LDA run on triclinic C23H12F3NO6Te4 (P-1) finished: harmonic average of the effective mass of holes over crystal directions = 1.956 m₀
GLLB-SC run on WO3 (Pm-3m), at 10 GPa (remark: doubtful) finished: harmonic average of the effective mass of holes over crystal directions = 1.810 m₀
PBEsol run on rhombohedral LuBiC3N6 (R3), ε_biax = +2% in the (0001) plane finished: harmonic average of the effective mass of holes over crystal directions = 1.428 m₀, energy difference ΔE with respect to the unstrained lattice = 2.889 meV atom⁻¹, mean in-plane normal stress in the tension-positive convention = 1.581 GPa
rev-vdW-DF2 run on tetragonal MgSn3O4 (P4mm), under 0.5 GPa finished: harmonic average of the effective mass of holes over crystal directions = 0.969 m₀
PBEsol run on orthorhombic Li2Al2SeS3 (Amm2), P1 ordering, 50% unlike pairs (remark: doubtful: it relaxed to a cell whose proportions differ from the given one's by over 8%) finished: harmonic average of the effective mass of holes over crystal directions = 1.383 m₀, configurational energy (C2 ordering taken as zero) = 125.9 meV atom⁻¹
PBEsol run on tetragonal Pb4GeSe2Te3 (I4mm) finished: harmonic average of the effective mass of holes over crystal directions = 0.131 m₀
rVV10 run on monoclinic C3H6CrN2O6 (P21/m), ε_biax = -2.25% in the (001) plane, all other strains zero (remark: doubtful) finished: harmonic average of the effective mass of holes over crystal directions = 4.547 m₀
HSE06 run on trigonal Ca2TeF2 (P-3m1), ε_biax = -1.5% in the (11-20) plane, all other strains zero (remark: doubtful) finished: harmonic average of the effective mass of holes over crystal directions = 0.580 m₀
r²SCAN run on BeZnGe2N4 (Ama2) finished: harmonic average of the effective mass of holes over crystal directions = 1.272 m₀, configurational energy (I-4 ordering taken as zero) = 68.87 meV atom⁻¹
r2SCAN+rVV10 run on MgY2SiO6 (R-3) (remark: doubtful) finished: harmonic average of the effective mass of holes over crystal directions = 1.958 m₀
PBEsol run on orthorhombic Th4N2As2SO (C222) finished: harmonic average of the effective mass of holes over crystal directions = 0.285 m₀, median optical excitation energy = 2.909 eV
PBEsol run on orthorhombic Li3PSe4 (Pmn21) finished: harmonic average of the effective mass of holes over crystal directions = 1.155 m₀
PBEsol run on rhombohedral CdAl4Sb4Se (R3m), +2.4% strain along [11-20], no Poisson relaxation finished: harmonic average of the effective mass of holes over crystal directions = 0.175 m₀, energy difference ΔE with respect to the unstrained lattice = 4.550 meV atom⁻¹, uniaxial tensile stress (negative in compression) = 2.104 GPa
r²SCAN run on trigonal ordered Cd0.625Hg0.375S (P3m1), ε_biax = +0.8% in the (11-20) plane finished: harmonic average of the effective mass of holes over crystal directions = 0.314 m₀, energy difference ΔE with respect to the unstrained lattice = 0.676 meV atom⁻¹, mean in-plane normal stress in the tension-positive convention = 0.618 GPa
vdW-DF2 run on tetragonal BaCa3Mg4Bi4H4 (I4mm) finished: harmonic average of the effective mass of holes over crystal directions = 0.267 m₀
r2SCAN-L run on CO2 phase III, uniaxially strained by -1.2% along [100] finished: harmonic average of the effective mass of holes over crystal directions = 3.320 m₀
r2SCAN+D3(BJ) run on orthorhombic La3TiO4Cl5 (Pnma) finished: harmonic average of the effective mass of holes over crystal directions = 0.919 m₀
SCAN+rVV10 run on cubic Rb2KNF6 (Fm-3m) finished: harmonic average of the effective mass of holes over crystal directions = 1.947 m₀
r²SCAN run on moganite (SiO2) (C2/c), uniaxially strained by +3% along [100] (remark: doubtful) finished: harmonic average of the effective mass of holes over crystal directions = 3.772 m₀
HSE06 run on ilmenite LiNbO3, uniaxially strained by +2.25% along [1-100] (remark: doubtful) finished: harmonic average of the effective mass of holes over crystal directions = 1.765 m₀
PBEsol run on Ba2AlNbO6 (Fm-3m) (remark: doubtful) finished: harmonic average of the effective mass of holes over crystal directions = 1.197 m₀
PBEsol run on orthorhombic Cs2AuSb (Cmcm) finished: harmonic average of the effective mass of holes over crystal directions = 1.043 m₀, Hill shear modulus = 5.01 GPa, Young's modulus (Voigt–Reuss–Hill average) = 13.46 GPa, VRH Poisson's ratio = 0.343, polycrystalline P-wave velocity = 1.871 km s⁻¹
MGGAC run on tetragonal LaGaOSe2 (P4/nmm) finished: harmonic average of the effective mass of holes over crystal directions = 0.575 m₀
vdW-DF-cx run on anti-K2NiF4-type K4OBr2, uniaxially strained by +1% along [110] (remark: doubtful) finished: harmonic average of the effective mass of holes over crystal directions = 1.513 m₀